Calculated properties

We ran r²SCAN on YIr2In7 [I4/mmm] and found that its cell volume per atom is 22.6 Å³ per atom.
We ran r²SCAN on CsAg$_3$S$_2$ [#12] and found that its band gap pressure coefficient is 18.3 meV/GPa, its theoretical bandgap volume deformation potential α$_V$ is -0.65 eV, its theoretical rate of change of the minimum vertical gap with the natural logarithm of volume is -0.23 eV and its bulk modulus is 35.4 GPa.
When V$_{12}$Pt$_3$Al [#47] is calculated with r²SCAN, the Drude plasma frequency is 2.08 eV, the rms Fermi velocity ⟨v_F²⟩^(1/2) is 1.57 ×10⁵ m/s, the electrical resistivity times electron MFP is 19.9 ×10⁻¹⁶ Ω m², the lowest plasma frequency ω$_p$ is 1.74 eV, the maximum plasma frequency is 2.37 eV and the figure of merit ρλ along the optimal transport axis is 16.4 ×10⁻¹⁶ Ω m².
When C$_{28}$H$_{12}$F$_4$I$_2$N$_2$ [#2] is calculated with HSE06, the theoretical minimum direct band gap is 2.53 eV, the theoretical SOC-corrected band gap is 2.47 eV and the theoretical minimum vertical band gap in the presence of SOC is 2.48 eV.